Simulation summary

SiO₂ layer on Si₀.₅Ge₀.₅(001) strained to match silicon in-plane, Si dangling bond (backed by two Si and one Ge, a centre of the Pb family) near the interface, 0.9 Å into the Si0.5Ge0.5 from interface 1, total charge 0, reaction: Si-H → H in one of that atom's back bonds / HSE06 hybrid DFT (remark: one path at one site in one model; this method missed its lab check) / forward barrier 1.75 eV / reverse barrier 0.10 eV / reaction energy (final less initial state) 1.65 eV
unbroken Al-O bond near the Al₂O₃-on-4H-SiC(0001) interface, 1.3 Å into the amorphous Al2O3 from interface 1, the Si face, (0001), of 4H-SiC against Al2O3, total charge 0, reaction: Al-O + H2 → Al-H + H-O / HSE06 hybrid DFT (remark: one path at one site in one model; the bonds that change differ from those named; not checked against measurements) / forward barrier 1.24 eV / reverse barrier 0.43 eV / reaction energy (final less initial state) 0.82 eV
O vacancy near the SiO₂/polar-GaN interfaces, 3.0 Å into the amorphous SiO2 from interface 1, the Ga face, (0001), of GaN against SiO2, total charge 0, reaction: among the atoms of Si-Si + a free H atom, a step that breaks Ga-O and forms Si-H / r2SCAN+rVV10 (remark: one path at one site in one model; a more direct path may be much lower; the start was held apart, and is no minimum; a doubtful saddle; no saddle lies above both ends; not checked against measurements) / forward barrier 0.00 eV
near-interface O vacancy in a-SiO₂/β-Ga₂O₃(2̄01), 6.1 Å into the β-Ga2O3 from interface 1, total charge +2, reaction: H in the O vacancy + H on a nearby anion → the vacancy + H2 / HISS (remark: one path at one site in one model; not checked against measurements) / forward barrier 1.25 eV / reverse barrier 0.54 eV / reaction energy (final less initial state) 0.71 eV
an O vacancy near the interface of amorphous HfO2 on monolayer WS2, 1.6 Å into the amorphous HfO2 from interface 2, total charge +1, reaction: H in the O vacancy → the vacancy + H on a nearby anion / HSE06+D3(BJ) (remark: one path at one site in one model; may include a change elsewhere in the stack; not checked against measurements) / forward barrier 2.75 eV
dangling bond on a Si atom bound to one other Si and two O atoms in the vicinity of the SiO₂ interface on (110) Si₀.₇₅Ge₀.₂₅ pseudomorphic to Si, 1.4 Å into the amorphous SiO2 from interface 1, total charge 0, reaction: Si-F + H2O → Si-OH + HF / r2SCAN meta-GGA (remark: one path at one site in one model; an end point may not be fully relaxed; more than one step, with one saddle converged; the reactants have a lower arrangement; not checked against measurements) / forward barrier 0.54 eV
a Si dangling bond (backed by two Si and one O) near the interface of SiO2 on Si(001), 1.2 Å into the Si from interface 1, total charge 0, reaction: Si-H + NH3 → Si-NH2 + H2 / HSE06 hybrid DFT (remark: one path at one site in one model; not checked against measurements) / forward barrier 0.85 eV / reverse barrier 0.90 eV / reaction energy (final less initial state) -0.06 eV
an In dangling bond (backed by two P and one O) near the interface of Al2O3 on In-terminated InP(001), 0.4 Å into the InP from interface 2, the lower cation-terminated (001) face of InP against Al2O3, total charge +1, reaction: In-H + H in a bond of the channel → bare In + H2 / r2SCAN meta-GGA (remark: one path at one site in one model; the bonds that change differ from those named; the reactants have a lower arrangement; not checked against measurements) / forward barrier 0.68 eV / reaction energy (final less initial state) -0.71 eV
Ga DB (As_2O back-bonded) near Al₂O₃/GaAs(001) with Ga termination, 0.8 Å into the GaAs from interface 1, the upper cation-terminated (001) face of GaAs against Al2O3, total charge 0, reaction: among the atoms of Ga-H + H′2, a step that breaks Al-H and H-H and forms Ga-H and H-H / RPBE (remark: one path at one site in one model; a more direct path may be much lower; the start was held apart, and is no minimum; a doubtful saddle; no saddle lies above both ends; not checked against measurements) / forward barrier 0.00 eV
Ge dangling bond back-bonded to three Ge atoms near the GeO₂/Ge(001) interface, 0.9 Å into the Ge from interface 1, total charge 0, reaction: Ge• + HCl → Ge-Cl + H / RPBE (remark: one path at one site in one model; an end point may not be fully relaxed; may include a change elsewhere in the stack; not checked against measurements) / forward barrier 1.69 eV / reverse barrier 0.25 eV / reaction energy (final less initial state) 1.43 eV
a regular Hf-O bond near the interface of HfO2 on In-terminated InAs(001), 3.2 Å into the amorphous HfO2 from interface 1, the upper cation-terminated (001) face of InAs against HfO2, total charge 0, reaction: among the atoms of Hf-O + H2, a step that breaks In-O, In-O, O-Hf, O-Hf, Hf-O and H-H and forms In-O, In-H, O-Hf, O-H, O-Hf, Hf-O and Hf-O / r2SCAN meta-GGA (remark: one path at one site in one model; a more direct path may be much lower; not checked against measurements) / forward barrier 0.80 eV / reverse barrier 0.46 eV
threefold-coordinated C atom with one dangling bond and three Si neighbours, near the interface between SiO₂ and the polar (0001) and (000-1) faces of 4H-SiC (model no. 3), 0.8 Å into the 4H-SiC from interface 2, the C face, (000-1), of 4H-SiC against SiO2, total charge +1, reaction: C-H + H in a bond of the channel → bare C + H2 / HISS (remark: one path at one site in one model; the bonds that change differ from those named; the same calculation in HSE06 missed its lab check) / forward barrier 2.58 eV / reverse barrier 0.18 eV / reaction energy (final less initial state) 2.40 eV
V_O near the interface of m-HfO₂ (001) over amorphous SiO₂, 6.0 Å into the amorphous SiO2 from interface 1, total charge 0, reaction: Si-Si + HF → Si-F + H-Si / RPBE (remark: one path at one site in one model; not checked against measurements) / forward barrier 1.79 eV / reverse barrier 2.58 eV / reaction energy (final less initial state) -0.79 eV
near-interface N dangling bond with mixed back bonds (two Ga, one Al) for Si₃N₄ on polar-oriented Al₀.₂₅Ga₀.₇₅N, 0.9 Å into the Al0.25Ga0.75N from interface 2, the N face, (000-1), of Al0.25Ga0.75N against Si3N4, total charge +1, reaction: N-H + H on an anion → bare N + H2 / HSE06 hybrid DFT (remark: one path at one site in one model; a lower spin state wasn't relaxed; not checked against measurements) / forward barrier 5.95 eV
an O vacancy near the interface of HfO2 on GaN(0001), 0.8 Å into the amorphous HfO2 from interface 1, the Ga face, (0001), of GaN against HfO2, total charge +2, reaction: H in the O vacancy + H on a nearby anion → the vacancy + H2 / r2SCAN meta-GGA (remark: one path at one site in one model; may include a change elsewhere in the stack; the reactants have a lower arrangement; not checked against measurements) / forward barrier 1.24 eV / reaction energy (final less initial state) 0.96 eV
Ge dangling-bond centre with two Ge and one Si neighbours near the interface of SiO₂ and relaxed Si₀.₂₅Ge₀.₇₅(001), 0.5 Å into the Si0.25Ge0.75 from interface 2, total charge -1, reaction: Ge-H + H in a bond of the channel → bare Ge + H2 / HISS (remark: one path at one site in one model; the bonds that change differ from those named; the same calculation in HSE06 missed its lab check) / forward barrier 1.31 eV
normal Si-O bond near the interface of a-Y₂O₃ on a-SiO₂, 0.7 Å into the amorphous SiO2 from interface 1, total charge 0, reaction: among the atoms of Si-O + a free H atom, a step that breaks Y-O, Y-O and Si-O and forms Y-O, Y-O, Y-O and O-H / r2SCAN+rVV10 (remark: one path at one site in one model; a more direct path may be much lower; an end point may not be fully relaxed; may include a change elsewhere in the stack; not checked against measurements) / forward barrier 1.04 eV / reverse barrier 1.53 eV
a regular Hf-O bond near the interface of HfO2 on Si(001), 1.7 Å into the amorphous HfO2 from interface 1, the upper (001) face of Si against HfO2, total charge 0, reaction: Hf-O + NH3 → Hf-NH2 + H-O / r2SCAN meta-GGA (remark: one path at one site in one model; the bonds that change differ from those named; not checked against measurements) / forward barrier 1.50 eV / reverse barrier 0.47 eV / reaction energy (final less initial state) 1.03 eV
V_O near an interface of the Al-doped HfO₂/SiO₂/Si(001) stack, 0.8 Å into the amorphous SiO2 from interface 2, the first interface of SiO2 with HfO2, total charge 0, reaction: Si-Si + HF → Si-F + H-Si / HSE06 hybrid DFT (remark: one path at one site in one model; may include a change elsewhere in the stack; not checked against measurements) / forward barrier 0.83 eV / reverse barrier 2.25 eV / reaction energy (final less initial state) -1.42 eV
Hf2=O• dangling bond near the a-HfO₂/1L MoS₂ interface, 1.4 Å into the amorphous HfO2 from interface 2, total charge 0, reaction: O-H + H′2 → O-H′ + HH′ / HSE06+D3(BJ) (remark: one path at one site in one model; not checked against measurements) / forward barrier 1.31 eV / reverse barrier 1.33 eV / reaction energy (final less initial state) -0.02 eV
a Ge dangling bond (backed by two Ge and one O) near the interface of HfO2 on Ge(001), 0.4 Å into the Ge from interface 2, the lower (001) face of Ge against HfO2, total charge 0, reaction: among the atoms of Ge-H + HF, a step that breaks Ge-H, O-Hf, Hf-O, O-H and Hf-F and forms Ge-F, Hf-O and H-H / r2SCAN meta-GGA (remark: one path at one site in one model; a more direct path may be much lower; an end point may not be fully relaxed; may include a change elsewhere in the stack; more than one step, with one saddle converged; the path dips below its start; not checked against measurements) / forward barrier 1.32 eV
gallium dangling bond back-bonded to three arsenic atoms near the interface of HfO₂ with the (110) surface of GaAs, 1.0 Å into the GaAs from interface 2, the lower (110) face of GaAs against HfO2, total charge 0, reaction: Ga• + HCl → Ga-Cl + H / LC-ωPBE (remark: one path at one site in one model; the released atom ends up bonded, not free; an end point may not be fully relaxed; not checked against measurements) / forward barrier 0.66 eV / reverse barrier 1.88 eV / reaction energy (final less initial state) -1.21 eV
a Si dangling bond (backed by one Ge, one O and one Si) near the interface of HfO2/SiO2 on Si0.5Ge0.5(001) strained to Si, 0.4 Å into the Si0.5Ge0.5 from interface 4, the lower (001) face of Si0.5Ge0.5 against SiO2, total charge 0, reaction: among the atoms of Si• + HF, a step that breaks Hf-F and forms Si-F / HISS (remark: one path at one site in one model; a more direct path may be much lower; the reactants have a lower arrangement; not checked against measurements) / forward barrier 1.77 eV